Simulation summary

Compound & Symmetry & Method & Average DOS within approximately ±0.2 eV of the Fermi level [states/eV per atom] & VRH shear modulus G [GPa] & Aggregate Young's modulus Y (VRH) [GPa] & Elastic tensor component C11 [GPa] & Elastic tensor component C12 [GPa] & Elastic tensor component C13 [GPa] \\
\hline
Mg4IrCu & P4/mmm & GGA-PBEsol & 0.304 & 44.97 & 110.9 & 132.4 & 62.80 & 52.89 \\